DFT results

formula; space group; functional; density of states within about 0.4 eV of the Fermi level [states/eV per atom]; largest spin moment on one atom [μB]
Au2Ti; I4/mmm; LDA; 0.799; 0.004